DFT results

Crystal	System	Theory	Remark	Core-level O 1s binding energy (from the vacuum level of the adsorbate-free surface, calibrated to one measured line) [eV]	Core-level O 1s binding-energy shift (relative to the substrate's own line) [eV]
α-cristobalite SiO2(101) with 4.9 single silanols per nm²	O atom (in Cl2HMoO2; bonded to Mo) of the adsorbed product of the step O-MoOCl3* + H2O → O-MoOCl2(OH)* + HCl (earlier: MoOCl4 binds at O-H and loses Cl as HCl), coverage 0.61 per nm²	PBEsol ΔSCF on r²SCAN+rVV10 geometries	its lab check passed, but had no case like this; the product may have lower forms	537.64	-0.30